Computed values

According to rSCAN, Na2K2OBr2 [No. 139] (remark: doubtful: it includes the strain energy of another functional's geometry) has an energy of mixing from K4OBr2 and Na4OBr2 in the I4/mmm structure of 77.87 meV/atom.